Computed values

[DFT-PBE] Gd2S5Sn (#55): largest site-resolved magnetic moment = 6.89 μ_B, saturation magnetisation μ_0M_s = 0.00 T, ferromagnetic stabilization energy relative to the lowest competing magnetic order = -4 meV per magnetic atom
[r2SCAN+U] O10PPbV3 (#33) (remark: the magnetic order is undecided): largest site-resolved magnetic moment = 0.78 μ_B, saturation magnetisation μ_0M_s = 0.11 T
[r2SCAN+rVV10] Li3Mn3Ni2O8 (#12): largest site-resolved magnetic moment = 3.26 μ_B, saturation magnetisation μ_0M_s = 0.00 T, ferromagnetic stabilization energy relative to the lowest competing magnetic order = -34 meV per magnetic atom
[r2SCAN+U] Mn2O9Pb5 (#8) (remark: the magnetic order is undecided): largest site-resolved magnetic moment = 2.57 μ_B, saturation magnetisation μ_0M_s = 0.00 T, ferromagnetic stabilization energy relative to the lowest competing magnetic order = 0.0 meV per magnetic atom
[r2SCAN+rVV10] NaO8U3 (#189): largest site-resolved magnetic moment = 0.89 μ_B, saturation magnetisation μ_0M_s = 0.00 T, ferromagnetic stabilization energy relative to the lowest competing magnetic order = -12 meV per magnetic atom
[r2SCAN+U] CuMoF6 (P-1): largest site-resolved magnetic moment = 1.05 μ_B, saturation magnetisation μ_0M_s = 0.11 T
[DFT-r2SCAN] BEu2Pd6 (#225): largest site-resolved magnetic moment = 6.63 μ_B, saturation magnetisation μ_0M_s = 0.00 T, unsigned degree of spin polarisation at EF = 0.0 %, ferromagnetic stabilization energy relative to the lowest competing magnetic order = -8 meV per magnetic atom
[DFT-r2SCAN] FeHIn2O5 (#156): largest site-resolved magnetic moment = 3.68 μ_B, saturation magnetisation μ_0M_s = 0.00 T, ferromagnetic stabilization energy relative to the lowest competing magnetic order = -267 meV per magnetic atom